Calculated properties

Q: What does LAK on r2SCAN geometries give for a Zn atom (bonded to 4 O; 2.44 Å from the defect) at interstitial H (charge -1; as a hydroxyl; nearest metals Zn at 2.4 Å, Ga at 2.6 Å, Zn at 2.6 Å, Ga at 2.6 Å and Zn at 3.0 Å) in amorphous Ga-Zn mixed oxide with a molar Ga-to-Zn ratio of 1:2 (remark: such values missed their lab check; a learned potential made the glass; metals trap two of the electrons, and in HSE06 such forms are almost never as stable as charge +1)?
A: The nuclear quadrupole coupling constant C_Q of ⁶⁷Zn is 23.9 MHz.

Task: estimate the LAK on r2SCAN geometries result for a Zn atom (bonded to 4 O; 1.94 Å from the defect) at an O vacancy (charge +2; the missing O was bonded to 1 In and 2 Zn; nearest metals Zn at 1.9 Å, Zn at 2.2 Å, Zn at 2.6 Å, In at 3.0 Å and In at 3.4 Å) in amorphous phase of In-Ga-Zn-O with 1:1:4 cation stoichiometry (remark: such values missed their lab check; a learned potential made the glass).
Answer: nuclear quadrupole coupling constant C_Q of ⁶⁷Zn 45.3 MHz

Q: What does HSE06 on r2SCAN geometries give for a Zn atom (bonded to 4 O; 3.88 Å from the defect) at interstitial H (charge -1; as a hydroxyl; nearest metals Zn at 2.4 Å, Zn at 2.4 Å, Zn at 2.5 Å, Ga at 2.6 Å and Zn at 2.8 Å) in amorphous Ga-Zn mixed oxide with a molar Ga-to-Zn ratio of 1:5 (remark: such values missed their lab check; a learned potential made the glass; metals trap two of the electrons, and in HSE06 such forms are almost never as stable as charge +1)?
A: The nuclear quadrupole coupling constant C_Q of ⁶⁷Zn is 19.0 MHz.

Task: estimate the HSE06 on r2SCAN geometries result for a Zn atom (bonded to 4 O at 1.92 to 2.11 Å) in amorphous In-Zn mixed oxide with a molar In-to-Zn ratio of 1:5 (no defects, quench #4) (remark: such values missed their lab check; a learned potential made the glass; the sign means little, as η is near 1).
Answer: nuclear quadrupole coupling constant C_Q of ⁶⁷Zn -21.0 MHz

Q: What does r²SCAN give for a Zn atom (bonded to 3 O and 1 H; to 4 O without the defect; 1.66 Å from the defect) at an O vacancy holding one H (charge -1; as H on metal; the missing O was bonded to 1 In, 1 Ga and 2 Zn; nearest metals Zn at 1.8 Å, Zn at 1.9 Å, Ga at 2.1 Å, In at 2.4 Å and In at 3.4 Å) in amorphous phase of In-Ga-Zn-O with 2:3:1 cation stoichiometry (remark: such values missed their lab check; a learned potential made the glass; metals trap two of the electrons, and in HSE06 such forms are almost never as stable as charge +1)?
A: The nuclear quadrupole coupling constant C_Q of ⁶⁷Zn is 18.9 MHz and the EFG asymmetry parameter η is 0.49.

Task: estimate the r²SCAN result for a Zn atom (bonded to 4 O; 2.78 Å from the defect) at interstitial H (charge -1; as H on metal; nearest metals Zn at 1.7 Å, Zn at 1.8 Å, Zn at 2.8 Å, Zn at 3.0 Å and In at 3.0 Å) in amorphous phase of In-Ga-Zn-O with 1:1:2 cation stoichiometry (remark: such values missed their lab check; a learned potential made the glass; usually not the lowest form at this charge; the sign means little, as η is near 1).
Answer: nuclear quadrupole coupling constant C_Q of ⁶⁷Zn -16.7 MHz and EFG asymmetry parameter η 0.97

Task: estimate the HSE06 on r2SCAN geometries result for a Zn atom (bonded to 4 O; 3.81 Å from the defect) at an O vacancy holding one H (charge +1; as H on metal; the missing O was bonded to 1 In and 3 Zn; nearest metals In at 1.8 Å, Zn at 2.1 Å, Zn at 2.2 Å, Zn at 2.2 Å and In at 3.3 Å) in amorphous In-Zn mixed oxide with a molar In-to-Zn ratio of 1:3 (remark: such values missed their lab check; a learned potential made the glass).
Answer: nuclear quadrupole coupling constant C_Q of ⁶⁷Zn -16.2 MHz

Task: estimate the r²SCAN result for a Zn atom (bonded to 3 O at 1.85 to 1.89 Å) in amorphous phase of In-Ga-Zn-O with 1:3:6 cation stoichiometry (no defects, quench #5) (remark: such values missed their lab check; a learned potential made the glass).
Answer: nuclear quadrupole coupling constant C_Q of ⁶⁷Zn 60.7 MHz and EFG asymmetry parameter η 0.06

Task: estimate the r²SCAN result for a Zn atom (bonded to 4 O; 3.26 Å from the defect) at an O vacancy (charge +2; the missing O was bonded to 1 In, 1 Ga and 2 Zn; nearest metals Zn at 1.5 Å, Ga at 2.3 Å, In at 2.4 Å, Ga at 3.2 Å and Zn at 3.3 Å) in amorphous InGaZnO4 of low density (5.53 g/cm³) (remark: such values missed their lab check; a learned potential made the glass; the sign means little, as η is near 1).
Answer: nuclear quadrupole coupling constant C_Q of ⁶⁷Zn 16.7 MHz and EFG asymmetry parameter η 0.92

Q: What does HSE06 on r2SCAN geometries give for a Zn atom (bonded to 5 O; 2.47 Å from the defect) at interstitial H (charge +1; as a hydroxyl; nearest metals Zn at 2.4 Å, Zn at 2.4 Å, Zn at 2.5 Å, Zn at 2.6 Å and In at 2.8 Å) in amorphous In-Zn mixed oxide with a molar In-to-Zn ratio of 1:2 (remark: such values missed their lab check; a learned potential made the glass)?
A: The nuclear quadrupole coupling constant C_Q of ⁶⁷Zn is -9.0 MHz.

Task: estimate the HSE06 on r2SCAN geometries result for a Zn atom (bonded to 4 O at 1.92 to 2.00 Å) in amorphous phase of In-Ga-Zn-O with 2:1:3 cation stoichiometry (no defects, quench #7) (remark: such values missed their lab check; a learned potential made the glass).
Answer: nuclear quadrupole coupling constant C_Q of ⁶⁷Zn -13.0 MHz

Q: What does LAK on r2SCAN geometries give for a Zn atom (bonded to 5 O and 1 H; to 5 O without the defect; 1.82 Å from the defect) at interstitial H (charge -1; as H on metal; nearest metals Ga at 1.6 Å, Zn at 1.8 Å, Ga at 2.9 Å, Ga at 3.2 Å and Zn at 3.2 Å) in amorphous Ga-Zn mixed oxide with a molar Ga-to-Zn ratio of 2:1 (remark: such values missed their lab check; a learned potential made the glass; usually not the lowest form at this charge)?
A: The nuclear quadrupole coupling constant C_Q of ⁶⁷Zn is -22.1 MHz.